We ran TASK on RhNi4 in I4/mmm and found that its net spin moment is 0.78 Bohr magnetons per atom.